| Crystal | Symmetry | Case | Method | Remark | Electron affinity (EA) [eV] | experimental value |
|---|---|---|---|---|---|---|
| trigonal MgCd₂SeTe₂(112̄0) | P3m1, #156 | film 4.5 angstroms in thickness | HSE06@PBE | - | 3.2 | - |
| zinc-blende gallium monophosphide(110) | - | film 5.8 angstroms in thickness | PBE+D3(BJ) | - | 4.9 | electron affinity 3.45 eV (single crystal, (110) face, cleaved surface, approximate preliminary value, photoemission) |
| As2S3 | - | neutral S vacancy (site 1 of 6) in a sheet, 20-atom cell | PBEsol | - | 3.6 | - |
| orthorhombic SrNiO₂(001) | Cmcm, #63 | film 7.4 angstroms in thickness | HSE06 | doubtful: this k-mesh is coarse for a metal | 1.8 | - |
| rhombohedral Ba₂ScTaS₆(112̄0) | R3̄, #148 | film 14.1 angstroms in thickness | HSE06 | - | 4.7 | - |
| monoclinic sodium hexachloroniobate(V) | P2₁/c, #14 | atomically thin sheet, 2-layer | r2SCAN+D3(BJ) | - | 5.4 | - |
| rhombohedral indium gallium zinc oxide(112̄0) | R3m, #160 | film 8.3 angstroms in thickness | PBE+D3(BJ) | - | 4.7 | - |
| chalcopyrite magnesium silicon diphosphide(110) | I4̄2d, #122 | film 16.2 angstroms in thickness | LDA | - | 4.5 | - |